Computed values

Crystal	Space group	Case	Theory	Remark	Result
La2Au4Ag3	Fmmm	(001) surface, 7.2 Å film	MACE-MPA-0 (machine-learned potential)	-	surface energy 0.7 J/m2
Ba4Mg3Zn	P4/mmm	In(Zn) defect, 1 in 4	DFT-PBEsol	doubtful	substitution energy -0.7 eV
Mg2Zn3S4Se	I-4m2	(100) facet, 5.8 Å film	r2SCAN+D3(BJ)	-	electron affinity 3.3 eV
Sc2LiAlGa	Pmc21	-	DFT-HSE06	-	density of states within about 0.4 eV of the Fermi level 0.557 states/eV per atom; energy of mixing from Sc2LiGa2 and Sc2LiAl2 in the P4/mbm structure -0.893 meV/atom
Hf3WC4	C2/m	(010) facet, 8.0 Å film	r2SCAN+SOC	-	theoretical band gap 0.0 eV
Mn2Pd4SnSb	R-3m	Pb(Sb) defect, 1 in 4	r2SCAN+rVV10	-	density of states within about 0.4 eV of the Fermi level 0.390 states/eV per atom; spin polarisation near the Fermi level -7.04 %; net spin moment of the cell 35.37 μB; largest spin moment on one atom 4.300 μB
B11 TiAg	P4/nmm	(101) facet, 10.8 Å film	r2SCAN+SOC	doubtful	density of states within about 0.2 eV of the Fermi level 0.739 states/eV per atom
Ti2Nb3Ru5	-	thin film exposing the (100) face, about 13 Å thick ({211} on the underlying cubic axes)	HISS	-	work function 4.0 eV
BaCaTa2O6	P4/mmm	v(Ca)[0] defect, 40-atom cell	DFT-r2SCAN	-	density of states within about 0.4 eV of the Fermi level 0.223 states/eV per atom
Mg2Zn2Te3Se	Pm	-	DFT-PBEsol	-	formation energy -0.7 eV/atom
ScV2B6	P6/mmm	-	DFT-r2SCAN	-	lattice constant a 5.239 Å; lattice constant c 3.181 Å; density 4.649 g/cm³; mean distance to the nearest neighbour 1.920 Å; shortest distance between two atoms 1.699 Å
GaB2As2Sb	Imm2	-	PET-MAD-S 1.6 (machine-learned potential)	-	shear modulus (Hill average) 69.63 GPa; Young's modulus (Hill average) 167.5 GPa; Poisson's ratio (Hill average) 0.203; Vickers hardness (empirical estimate) 10.52 GPa; longitudinal speed of sound in a polycrystal 5.727 km/s; transverse speed of sound in a polycrystal 3.496 km/s